Computed values

| formula | case | theory | remark | result |
|---|---|---|---|---|
| wet-etch step in which aqueous HF2⁻ breaks the Si-O bond of the SiO2 cluster model SiF3-OSi(OH)3 | no additional explicit waters, 1 M etchant, associative pathway | r2SCAN-D4/SMD//B3LYP-D4 | this method missed its lab check; with so few waters the separated reactants lie too high, so the etchant seems too reactive | ΔG of the reactant complex vs. separated reactants (25 °C) -16.3 kJ/mol; relative Gibbs energy of TS1 (Si-F bond forming and H transfer, 25 °C, separated reactants taken as zero) -6.0 kJ/mol; ΔG for forming the first intermediate, an adduct, from the separate reactants at 25 °C -31.8 kJ/mol; free energy of the second transition state (Si–F bond formation and hydrogen transfer) with respect to the isolated reactants at 25 °C 17.9 kJ/mol; ΔG of the second intermediate vs. separated reactants (adduct, 25 °C) -50.0 kJ/mol; ΔG‡ for Si-O bond cleavage via TS3 measured from the separated reactants at 25 °C -43.6 kJ/mol |
| the aqueous cleavage of the Zn-O bond of Zn(OH)(H2O)2-OGa(OH)2(H2O) (a cluster model of an oxide of In, Ga, Zn or Sn, such as IGZO or ITO) by HF with H3O⁺ | 3 further explicit waters, etchant at 1 mol/L, its parts already together, a path on which the metal first binds the new group | LC-ωPBE-D3(BJ)/SMD//B3LYP-D4 | this method missed its lab check; includes the metal's uptake of water; the metal may hold too few waters; forms with a further bridge, which can be much lower, were left out | ΔG of the reactant complex vs. separated reactants (25 °C) -76.4 kJ/mol; relative Gibbs energy of TS1 (Zn-F formation, 25 °C, separated reactants taken as zero) -44.6 kJ/mol; Gibbs energy with respect to the infinitely separated reactants of the intermediate with the bond intact and a new group other than water coordinated to the metal at 25 °C -68.0 kJ/mol |
| Si–Si bond cleavage in the silicon cluster model SiH2F-SiH3 by HF2⁻ in the presence of NH4⁺ in aqueous solution | 3 extra explicit H2O, [preassociated etchant] = 1 M, associative mechanism | DLPNO-CCSD(T)/CBS//B3LYP-D4 plus ωB97M-V/SMD solvation | this method missed its lab check | ΔG of the reactant complex vs. separated reactants (25 °C) 23.0 kJ/mol; free energy of activation from the separated reactants to the first transition state at 25 °C (Si–F bond formation with 2 hydrogen transfers) 40.9 kJ/mol; ΔG for forming the first intermediate, an adduct, from the separate reactants at 25 °C 20.2 kJ/mol; Gibbs free energy of TS2 (Si–Si bond cleavage) relative to the separated reactants at 25 °C 81.5 kJ/mol; ΔG(IM2) relative to isolated reactants (bond cleaved, new group on central atom, T = 25 °C) 72.7 kJ/mol; relative Gibbs energy of transition state 3 (Si-O formation and 3 H transfers, separated reactants = 0, 25 °C) 75.6 kJ/mol |
| oxalic acid cleavage of the Ge-O bond in Ge(OH)3-OGe(OH)3, a cluster model of GeO2, in aqueous solution | 3 additional explicit water molecules, 1 M etchant, associative mechanism | ωB97M-V/SMD//B3LYP-D4 | this method missed its lab check | ΔG of the reactant complex vs. separated reactants (25 °C) 26.3 kJ/mol; relative Gibbs energy of TS1 (Ge-O formation, 25 °C, separated reactants taken as zero) 54.0 kJ/mol; ΔG for forming the first intermediate, an adduct, from the separate reactants at 25 °C 33.1 kJ/mol; ΔG of the second intermediate vs. separated reactants (adduct, 25 °C) 16.3 kJ/mol; free energy of the third transition state (Ge–O bond forming, hydrogen transfer) with respect to the isolated reactants at 25 °C 40.1 kJ/mol; ΔG(INT3, adduct) vs. separated reactants at 25 °C 1.8 kJ/mol |
| aqueous-phase scission of the silicon–germanium bond in SiH2(GeH3)-GeH3 (a molecular model for SiGe) by HF | 6 additional explicit water molecules, 1 M etchant, associative mechanism | LC-ωPBE-D3(BJ)/SMD//B3LYP-D4 | this method missed its lab check | ΔG of the reactant complex vs. separated reactants (25 °C) 27.0 kJ/mol; relative Gibbs energy of TS1 (Si-F formation, 25 °C, separated reactants taken as zero) 75.3 kJ/mol; ΔG for forming the first intermediate, an adduct, from the separate reactants at 25 °C 73.3 kJ/mol; ΔG(IM2) relative to isolated reactants (bond cleaved, new group on central atom, T = 25 °C) 110.6 kJ/mol; free energy of the product complex with respect to the isolated reactants at 25 °C -19.8 kJ/mol |
| F⁻-induced Si–O bond scission in Si(CH3)(OH)2–OSiH3 (low-k SiCOH cluster model) in aqueous solution | 4 additional explicit water molecules, 1 M etchant, associative mechanism | ωB97M-V/C-PCM//B3LYP-D4 | this method missed its lab check | ΔG of the reactant complex vs. separated reactants (25 °C) 9.1 kJ/mol; relative Gibbs energy of TS1 (Si-F formation, 25 °C, separated reactants taken as zero) 44.3 kJ/mol; G(adduct intermediate) − G(separated reactants) at 25 °C 38.9 kJ/mol; G_rel(TS2) at 25 °C (Si–O bond rupture, isolated reactants = 0) 57.8 kJ/mol; free energy of the product complex with respect to the isolated reactants at 25 °C 23.5 kJ/mol |
| aqueous cleavage of the Ge-O bond of Ge(GeH3)3-OH (a cluster model of germanium) by acid hydrolysis with H3O⁺ | 3 additional explicit water molecules, 1 M etchant, associative mechanism | r2SCAN-D4/SMD//B3LYP-D4 | this method missed its lab check | ΔG of the reactant complex vs. separated reactants (25 °C) 16.3 kJ/mol; relative Gibbs energy of TS1 (Ge-O bond forming and H transfer, 25 °C, separated reactants taken as zero) 28.7 kJ/mol; G(adduct intermediate) − G(separated reactants) at 25 °C 22.0 kJ/mol; free energy of the product complex with respect to the isolated reactants at 25 °C 14.3 kJ/mol |
| reaction in which H2SO5 oxidizes the Si-Si bond of the silicon model cluster SiF3-SiH3 in water | 3 extra explicit H2O, preassociated etchant at 1 mol/L, multistep oxidation | LC-ωPBE-D3(BJ)/SMD//B3LYP-D4 | this method missed its lab check | ΔG of the reactant complex vs. separated reactants (25 °C) 25.7 kJ/mol; G(adduct intermediate) − G(separated reactants) at 25 °C 61.0 kJ/mol; relative Gibbs energy of TS2 at 25 °C (forming Si-O, breaking Si-Si and O-O, transferring H, separated reactants = 0) 87.4 kJ/mol; free energy of the product complex with respect to the isolated reactants at 25 °C -508.4 kJ/mol |
| the aqueous cleavage of the Si-O bond of Si(CH3)2(OH)-OSiH3 (a cluster model of a low-k organosilicate) by HO2⁻ (keeping its O-O bond) | 3 further explicit waters, etchant at 1 mol/L, associative path | PBE0-D3(BJ)/SMD//B3LYP-D4 | this method missed its lab check | ΔG of the reactant complex vs. separated reactants (25 °C) -6.8 kJ/mol; relative Gibbs energy of TS1 (Si-O formation, 25 °C, separated reactants taken as zero) 47.0 kJ/mol; G(adduct intermediate) − G(separated reactants) at 25 °C 40.8 kJ/mol; G_rel(TS2) at 25 °C (Si–O bond rupture, isolated reactants = 0) 60.0 kJ/mol; free energy of the product complex with respect to the isolated reactants at 25 °C 4.9 kJ/mol |
| aqueous-phase attack of the HF2⁻ ion that cleaves the Si–N bond of Si(OH)3-NH2 (a cluster representing silicon nitride) | 4 additional explicit water molecules, 1 M etchant, associative mechanism | DLPNO-CCSD(T)/CBS//B3LYP-D4 plus ωB97M-V/SMD solvation | this method missed its lab check | ΔG of the reactant complex vs. separated reactants (25 °C) 7.9 kJ/mol; relative Gibbs energy of TS1 (Si-F formation, 25 °C, separated reactants taken as zero) 31.8 kJ/mol; G(adduct intermediate) − G(separated reactants) at 25 °C -31.3 kJ/mol; G_rel(TS2) at 25 °C (Si–N bond rupture, isolated reactants = 0) -15.0 kJ/mol; free energy of the product complex with respect to the isolated reactants at 25 °C -32.2 kJ/mol |
| the aqueous cleavage of the Si-O bond of Si(OSiH3)(OH)F-OSiH3 (a cluster model of SiO2) by H2F3⁻ | 3 further explicit waters, etchant at 1 mol/L, associative path | r2SCAN-D4/SMD//B3LYP-D4 | this method missed its lab check | ΔG of the reactant complex vs. separated reactants (25 °C) 9.0 kJ/mol; relative Gibbs energy of TS1 (Si-F formation, 25 °C, separated reactants taken as zero) 26.9 kJ/mol; ΔG for forming the first intermediate, an adduct, from the separate reactants at 25 °C 6.9 kJ/mol; ΔG of the second intermediate vs. separated reactants (adduct, 25 °C) 27.8 kJ/mol; ΔG‡ for Si-O bond cleavage via TS3 measured from the separated reactants at 25 °C 30.9 kJ/mol; free energy of the product complex with respect to the isolated reactants at 25 °C -8.1 kJ/mol |
| aq. H2SO5 oxidation of GeH3-SiH3 (Ge-Si bond, SiGe cluster model) | one-step oxidation by 1 molar preassociated etchant with 3 added explicit waters | PBE0-D3(BJ)/SMD//B3LYP-D4 | this method missed its lab check | ΔG of the reactant complex vs. separated reactants (25 °C) 28.7 kJ/mol; transition-state Gibbs free energy relative to separated reactants, Ge-O and Si-O formation, Ge-Si and O-O cleavage and 2 H transfers at 25 °C 114.9 kJ/mol; free energy of the product complex with respect to the isolated reactants at 25 °C -410.6 kJ/mol |